tetragonal PrB2C2 (P4/mbm)
functional: DFT-r2SCAN
states at the Fermi level: 0.19 per eV per atom